- PbFCl-type BiOBr, -4.5% (001) biaxial strain, out-of-plane dimension fixed: HSE06+D3 average nearest-neighbor distance ⟨dNN⟩ 2.546 angstrom, shortest center-to-vertex distance in the O coordination polyhedron 2.271 angstrom, maximum first-shell O–neighbour separation r_max 2.271 angstrom
- triclinic C₉H₄Cl₃IO (P1̄): LDA mh* (harmonic average over directions) 2.497 m₀
- monoclinic Cu₃RuF₇ (Cm): PBEsol density 5.035 g/cc, average nearest-neighbor distance ⟨dNN⟩ 1.984 angstrom, a 9.361 angstrom, b-axis lattice constant 6.370 angstrom, cell parameter along the c axis 6.590 angstrom, β (conventional cell) 134.5 deg
- tetragonal CaMgSn₂Al (I4̄m2): r²SCAN density 4.226 g/cc, average nearest-neighbor distance ⟨dNN⟩ 2.975 angstrom, a 4.400 angstrom, cell parameter along the c axis 13.35 angstrom, avg. NN distance at the Sn site (5 neighbors) 2.890 angstrom
- W2CrSe4Te2 (P3m1): r²SCAN+rVV10 mh* (harmonic average over directions) 1.582 m₀
- MnAl12 (Im-3), -1.5% biaxial strain in the (001) plane: r²SCAN mean atomic volume 15.3 Å3/atom
- HfTaZr2Ge2 (P4mm): LDA density of electronic states g(E) within roughly 0.2 eV on either side of the Fermi level 0.627 states/eV per atom
- rhombohedral FePt₃ (R3̄m), cell parameters taken from MoPt₃: r²SCAN+rVV10 net magnetic moment μ 1.02 Bohr magnetons per atom; vs lab value: unstrained FePt3 (disordered, Fm-3m): saturation moment per atom = 1 μB (disordered by plastic deformation, 24.9 at.% Fe)
- Ba2Au2STeF2 (P4mm): MN15 calculated minimum vertical band gap 2.820 eV
- tetragonal Ag₄Al₃ (I4mm), (001) biaxial strain, ε = -1.2%: PET-OMAD-S (machine-learned potential) energy difference ΔE with respect to the unstrained lattice 1.502 meV atom⁻¹, direction-averaged in-plane stress σip (positive for tension) -1.254 GPa
- MnWP2 (P63/mmc): r²SCAN (remark: doubtful; without LO-TO splitting) maximum zone-center phonon frequency (no LO-TO splitting) 394 cm^-1
- trigonal CsKSn₂As₂ (P3m1): HSE06 calculated minimum vertical band gap 0.696 eV, mh* (harmonic average over directions) 0.309 m₀